Calculations on Al9Ir3Sc2 in C2/c, monoclinic with DFT-r2SCAN yield a root mean square Fermi velocity of 4.54 10⁵ m/s, a plasma frequency along the a axis of 3.68 eV, an unscreened plasma frequency along b of 3.81 eV and a c-axis plasma frequency of 2.58 eV.
Calculations on Al2FeOsTa2 in Cmcm, orthorhombic with DFT-r2SCAN yield a root mean square Fermi velocity of 2.88 10⁵ m/s, a plasma frequency along the a axis of 2.56 eV, an unscreened plasma frequency along b of 2.34 eV and a c-axis plasma frequency of 2.85 eV.
With DFT-r2SCAN, we obtain for CoHfSi in Pnma, orthorhombic a root mean square Fermi velocity of 2.12 10⁵ m/s, a plasma frequency along the a axis of 1.79 eV, an unscreened plasma frequency along b of 1.83 eV and a c-axis plasma frequency of 1.88 eV.
Calculations on VMn3Co4 in Im-3m with DFT-r2SCAN yield a root mean square Fermi velocity of 4.16 10⁵ m/s, a plasma frequency along the a axis of 3.26 eV, an unscreened plasma frequency along b of 3.26 eV and a c-axis plasma frequency of 3.26 eV.
With DFT-r2SCAN, we obtain for MoBe2 in I4/mmm a root mean square Fermi velocity of 6.41 10⁵ m/s, a plasma frequency along the a axis of 6.48 eV, an unscreened plasma frequency along b of 6.48 eV and a c-axis plasma frequency of 4.64 eV.
With DFT-r2SCAN, we obtain for LaRu2Si2 in I4/mmm, tetragonal a root mean square Fermi velocity of 5.73 10⁵ m/s, a plasma frequency along the a axis of 3.37 eV, an unscreened plasma frequency along b of 3.37 eV and a c-axis plasma frequency of 5.50 eV.
Calculations on CoFe2 in I4/mmm, tetragonal with DFT-r2SCAN yield a root mean square Fermi velocity of 8.35 10⁵ m/s, a plasma frequency along the a axis of 6.80 eV, an unscreened plasma frequency along b of 6.80 eV and a c-axis plasma frequency of 6.66 eV.
With DFT-r2SCAN, we obtain for Ni25Y4Zr in Cmmm, orthorhombic a root mean square Fermi velocity of 2.99 10⁵ m/s, a plasma frequency along the a axis of 3.62 eV, an unscreened plasma frequency along b of 3.04 eV and a c-axis plasma frequency of 4.06 eV.
Calculations on HfMo2 in Fd-3m with DFT-r2SCAN yield a root mean square Fermi velocity of 6.14 10⁵ m/s, a plasma frequency along the a axis of 5.13 eV, an unscreened plasma frequency along b of 5.13 eV and a c-axis plasma frequency of 5.13 eV.
Calculations on Al3FeTa2 in R-3m, rhombohedral with DFT-r2SCAN yield a root mean square Fermi velocity of 3.89 10⁵ m/s, a plasma frequency along the a axis of 3.59 eV, an unscreened plasma frequency along b of 3.59 eV and a c-axis plasma frequency of 3.22 eV.
Calculations on ordered HfGa0.5Al0.5 in C2/m, monoclinic with DFT-r2SCAN yield a root mean square Fermi velocity of 4.02 10⁵ m/s, a plasma frequency along the a axis of 2.19 eV, an unscreened plasma frequency along b of 3.86 eV and a c-axis plasma frequency of 3.00 eV.
With DFT-r2SCAN, we obtain for Al7Ru5Si in I4mm, tetragonal a root mean square Fermi velocity of 4.46 10⁵ m/s, a plasma frequency along the a axis of 3.08 eV, an unscreened plasma frequency along b of 3.08 eV and a c-axis plasma frequency of 1.01 eV.